Formula  Space group  Method  Bulk modulus K [GPa]  measured
MnPdTeO6  P312  r2SCAN+U  148  -
SnBa2Li  Pnma  DFT (r2SCAN)  17  -
VO(AsO4) (vanadyl arsenate)  P4/n  r2SCAN+D4  49  -
Fe2Mn5  C2/c  DFT (r2SCAN)  92  -
Zn2GeSe4  I-4  r2SCAN+rVV10  48  -
UOCl4  I4/m  DFT (r2SCAN)  15  -
AgBiTe2  R-3m  r2SCAN+rVV10  56  -
ScSbO3  R-3  DFT (r2SCAN)  29  -
Ti3TlC  Pm-3m  DFT (r2SCAN)  155  -
Ir2AlO6  Cmmm  DFT (r2SCAN)  266  -
NbSiSb  P4/nmm  DFT (r2SCAN)  142  -
Ag5V2O8  P1  DFT (r2SCAN)  54  -
Cu9Sn8  Fmm2  DFT (r2SCAN)  93  -
La3Ba5Sb6  P21  r2SCAN+rVV10  39  -
Sc2ZrTa2C4  R-3m  DFT (r2SCAN)  179  -
VNb7O20  Immm  DFT (PBEsol)  165  -
BaCo3O6  Cmcm  r2SCAN+rVV10  128  -
PaInN2  R-3m  DFT (r2SCAN)  96  -
Ca2Rh3Si  R-3m  DFT (r2SCAN)  129  -
Ba5SiB2N6  Imm2  r2SCAN+rVV10  68  -
Ga2ZnCu5  Pmm2  DFT (r2SCAN)  138  -
MgGeTeO6  P42nm  r2SCAN+rVV10  203  -
Al3Ir4RbSb  P4/nmm  r2SCAN+rVV10  53  -
RbMg6AlGe3O13(OH)F  P-1  DFT (r2SCAN)  65  -
ReUB4  Cmmm  DFT (r2SCAN)  254  -
Li3In3SiTe4Se4  P-4  r2SCAN+rVV10  27  -
cubic calcium metasilicate perovskite  -  DFT (PBEsol)  232  bulk modulus = 246 GPa (perovskite, third-order Birch-Murnaghan fit, X-ray diffraction compression)
Tm2YSiO5N  Cc  DFT (r2SCAN)  156  -
Al2Ni3Ge2  R-3m  DFT (PBEsol)  141  -
SnPbCa3As2Se2  P-3m1  r2SCAN+rVV10  46  -
IrPdO4  P2/m  DFT (r2SCAN)  199  -
SnPdSc  F-43m  DFT (LDA)  114  -